PBE predicts that Nb3TiN4 [P-6m2, no. 187] ((0001) biaxial strain, ε = -1%) has a mean density of states in a window of roughly ±0.2 eV centred on E_F of 0.343 states/eV per atom, a strain-induced change in total energy of 4.852 meV atom⁻¹ and an average in-plane stress (tensile positive) of -7.199 GPa.

LDA predicts that CoAu2Ag [Pmm2, no. 25] ((001) in-plane biaxial strain of +1.5%, no out-of-plane cell relaxation) has a mean density of states in a window of roughly ±0.2 eV centred on E_F of 1.210 states/eV per atom, a ⟨v_F⟩ of 2.486 10⁵ m/s, a spin polarisation of the electronic states near the Fermi level of -73.44 % and a maximum atom-resolved spin moment of 1.793 μ_B.

AM05 gives LaCoO3 (lanthanum cobaltite) [R-3c, no. 167] (remark: doubtful) a mean density of states in a window of roughly ±0.2 eV centred on E_F of 0.681 states/eV per atom.

PBE+D3(BJ) predicts that SbGaSe2Te [C2/m] (+1% biaxial strain in the (100) plane) has a mean density of states in a window of roughly ±0.2 eV centred on E_F of 0.297 states/eV per atom and an average in-plane stress (tensile positive) of 0.736 GPa.

LDA gives TaTiC2 [R-3m, no. 166] a mean density of states in a window of roughly ±0.2 eV centred on E_F of 0.288 states/eV per atom and a ⟨v_F⟩ of 6.818 10⁵ m/s.

BLYP predicts that AgBC [P63/mmc, no. 194] (remark: doubtful: it relaxed to a cell whose proportions differ from the given one's by over 8%) has a mean density of states in a window of roughly ±0.2 eV centred on E_F of 0.276 states/eV per atom.

PBEsol predicts that Pd4GeSi3 [Pm] (on the lattice of Ni4GeSi3) has a mean density of states in a window of roughly ±0.2 eV centred on E_F of 0.183 states/eV per atom.

PBEsol predicts that NiPd3Ge4 [Pm, no. 6] has a mean density of states in a window of roughly ±0.2 eV centred on E_F of 0.284 states/eV per atom.

LAK predicts that FeCo7 [Cmm2] has a mean density of states in a window of roughly ±0.2 eV centred on E_F of 0.766 states/eV per atom, a spin polarisation of the electronic states near the Fermi level of -71.63 % and a maximum atom-resolved spin moment of 2.925 μ_B.

r²SCAN predicts that ordered TaSi0.5Ge0.5 [Pmm2, no. 25] has a mean density of states in a window of roughly ±0.2 eV centred on E_F of 0.343 states/eV per atom and a ⟨v_F⟩ of 7.258 10⁵ m/s.

r²SCAN predicts that SiC (silicon carbide) [P63/mmc, no. 194] (uniaxially strained by +2% along [11-20], zero transverse strain) has a mean density of states in a window of roughly ±0.2 eV centred on E_F of 0.100 states/eV per atom.

PBE gives L21 MnFe2Si (uniaxial [111] strain of -2%) a mean density of states in a window of roughly ±0.2 eV centred on E_F of 0.994 states/eV per atom, a ⟨v_F⟩ of 1.321 10⁵ m/s, a spin polarisation of the electronic states near the Fermi level of 98.56 % and a maximum atom-resolved spin moment of 2.399 μ_B.

r²SCAN gives Zr4InAlC2 [P-6m2, no. 187] a mean density of states in a window of roughly ±0.2 eV centred on E_F of 0.282 states/eV per atom.

PBE predicts that Re2Co4TlGa [R-3m] (on the lattice of Mn2Co4TlGa) has a mean density of states in a window of roughly ±0.2 eV centred on E_F of 1.154 states/eV per atom, a spin polarisation of the electronic states near the Fermi level of -4.30 % and a maximum atom-resolved spin moment of 1.129 μ_B.

r²SCAN gives NbW3AlN5 [P3m1, no. 156] a mean density of states in a window of roughly ±0.2 eV centred on E_F of 0.390 states/eV per atom.

r²SCAN gives TaMoIr3Co3 [Amm2] a mean density of states in a window of roughly ±0.2 eV centred on E_F of 0.682 states/eV per atom.

r2SCAN+rVV10 predicts that CoAl3 [P4/mmm, no. 123] ((001) biaxial strain, ε = +2.4%) has a mean density of states in a window of roughly ±0.2 eV centred on E_F of 0.458 states/eV per atom, a ⟨v_F⟩ of 5.628 10⁵ m/s and an average in-plane stress (tensile positive) of 4.682 GPa.

PBE gives RuRh [R-3m, no. 166] ((11-20) biaxial strain, ε = -2.25%) (remark: doubtful: the average over energy may be far from the value at the Fermi level itself, and can even change the other way) a mean density of states in a window of roughly ±0.2 eV centred on E_F of 1.045 states/eV per atom.

WC gives cubic perovskite strontium molybdate(IV) a mean density of states in a window of roughly ±0.2 eV centred on E_F of 0.352 states/eV per atom.

PBE predicts that Cu2CrSnS4 [I-42m, no. 121] has a mean density of states in a window of roughly ±0.2 eV centred on E_F of 0.383 states/eV per atom, a spin polarisation of the electronic states near the Fermi level of 73.90 % and a maximum atom-resolved spin moment of 2.284 μ_B.

PW91 gives AgCu5AlSn [R3m, no. 160] a mean density of states in a window of roughly ±0.2 eV centred on E_F of 0.251 states/eV per atom.

SCAN predicts that Ti2W3 [Fmmm] (-0.75% biaxial strain in the (010) plane) has a mean density of states in a window of roughly ±0.2 eV centred on E_F of 1.043 states/eV per atom.

LDA gives RuPd [P4/mmm, no. 123] a mean density of states in a window of roughly ±0.2 eV centred on E_F of 1.556 states/eV per atom and a ⟨v_F⟩ of 3.751 10⁵ m/s.

PBE+D3(BJ) predicts that Ag3In4 [I4/mmm, no. 139] ((001) biaxial strain, ε = +3%) has a mean density of states in a window of roughly ±0.2 eV centred on E_F of 0.345 states/eV per atom.

PBEsol predicts that Ag3Au5 [I4/mmm, no. 139] ((110) in-plane biaxial strain of +2%, no out-of-plane cell relaxation) (remark: doubtful: the k-mesh, or the interpolation on it, may be too coarse) has a mean density of states in a window of roughly ±0.2 eV centred on E_F of 0.283 states/eV per atom.

PBE gives ordered PtSi0.25Ge0.75 [Pm, no. 6] ((001) biaxial strain, ε = -3.6%) a mean density of states in a window of roughly ±0.2 eV centred on E_F of 0.475 states/eV per atom, a strain-induced change in total energy of 18.05 meV atom⁻¹ and an average in-plane stress (tensile positive) of -4.309 GPa.

r²SCAN predicts that Mo2Pt3 [P-3m1, no. 164] (same cell size and shape as Mo2Ru3) has a mean density of states in a window of roughly ±0.2 eV centred on E_F of 1.216 states/eV per atom.

PBEsol predicts that Ni3ISn2N [R3m, no. 160] (uniaxially strained by -1.5% along [1-100], zero transverse strain) has a mean density of states in a window of roughly ±0.2 eV centred on E_F of 0.471 states/eV per atom, a strain-induced change in total energy of 1.063 meV atom⁻¹ and a uniaxial normal stress (compression negative) of -1.247 GPa.

PBEsol predicts that Ag2Mn2AsSb [P4mm, no. 99] (same cell size and shape as Cu2Mn2AsSb) has a mean density of states in a window of roughly ±0.2 eV centred on E_F of 0.388 states/eV per atom, a spin polarisation of the electronic states near the Fermi level of 7.08 % and a maximum atom-resolved spin moment of 3.144 μ_B.

LDA gives NbMoO5 [Amm2] a mean density of states in a window of roughly ±0.2 eV centred on E_F of 0.410 states/eV per atom and a maximum atom-resolved spin moment of 0.001 μ_B.

PBEsol gives Zr3Co3Ge2Si [P-6] a mean density of states in a window of roughly ±0.2 eV centred on E_F of 0.717 states/eV per atom, a spin polarisation of the electronic states near the Fermi level of 5.16 % and a maximum atom-resolved spin moment of 0.200 μ_B.

PBE predicts that α-bismuth (pressurized to 4.5 GPa) (remark: doubtful) has a mean density of states in a window of roughly ±0.2 eV centred on E_F of 0.065 states/eV per atom, an isotropically averaged Drude plasma energy of 2.674 eV, a bare in-plane plasma frequency ω_p,ab of 2.983 eV, a free-carrier plasma energy in the c direction of 1.910 eV, a ⟨ρλ⟩ (orientational average) of 57.80 10⁻¹⁶ Ω m² and a product of resistivity and electron mean free path in the ab plane of 47.89 10⁻¹⁶ Ω m².